Simulation summary

## amorphous SiO2 with 4.1 OH per nm², band of the symmetric C-H stretch of CH2 bonded to C and Si (mixed with the symmetric C-H stretch of CH2 bonded to two C; one mode per cell) at the reacting site after the step O-H* + Si(nPr)Cl3 → O-Si(nPr)Cl2* + HCl, 1.5 nm² cell
rev-vdW-DF2 results
remark: not checked against measurements; one small patch, and a learned potential made the glass; the product may have lower forms
infrared band strength per cell for out-of-plane polarisation: 0.2 km/mol

## (110)-oriented silicon with hydrogen surface termination outside the reaction site, band of the rock of SiH3 bonded to Si (mixed with the rock of SiH2 bonded to two Si; 2 modes per cell) at the reacting site before the step Si2H5* → SiH* + SiH4(g) (at two bonded surface atoms (Si-Si2H5 and Si-H)), computational cell 1.3 nm² in area
PBEsol results
remark: not checked against measurements
infrared band strength per cell for out-of-plane polarisation: 14 km/mol